DFT results

When a freestanding nanowire (growth direction [10-10], diameter 0.74 nm) of trigonal Al3Ni2 (P-3m1) (modeled as a periodic Al14Ni8 cell of 22 atoms) is calculated with RPBE on rescaled r²SCAN geometries (remark: this method missed its lab check on elements' work functions; partly reconstructed from the ideal cut; a lower structure may have been missed; counted from a Fermi level inside its gap), the electron work function is 4.23 eV.